DFT results

Formula	Symmetry	Functional	Result
BaLiBr₃	Ama2	DFT-r2SCAN	formation enthalpy -2.21 eV atom⁻¹
CaCl₂F₈	P4/mcc	DFT-r2SCAN	atomic volume 15.7 Å³ per atom